DFT results

AlRbPH(112̄0) surface (space group P6₃mc, #186), 7.9 Å film
functional: HSE06 hybrid DFT
electron affinity (EA): 1.42 eV

trigonal InNa₃Cl₆(0001) surface, 6.2 Å film
functional: GGA-PBEsol
electron affinity (EA): 2.83 eV

VRb₂Cl₄Br₂(101) surface (space group I4/mmm, #139), 11.5 Å film
functional: r2SCAN+D3(BJ)-ATM
electron affinity (EA): 5.53 eV

IrCs₂Cl₄Br₂(100) surface (space group I4/mmm, #139), 14.8 Å film
functional: HSE06 hybrid DFT
remark: doubtful: the cells may be in different spin or electronic states, so their differences needn't come from the stated change
electron affinity (EA): 6.01 eV